Computed values

Calculations on the (Ga_Al + Y_Al) complex in AlN (charge +1, spin 1/2, about C1 symmetry, nucleus: Al with 4 N at 1.85 to 1.91 Å, 1.91 Å from the atom with the most spin) with r²SCAN on HSE06 geometries (remark: the isotropic part lacks core polarization) yield an isotropic component of the aluminum-27 hyperfine interaction of -23.3 MHz and a ²⁷Al anisotropic hyperfine constant b (A∥ = a + 2b) of 0.46 MHz.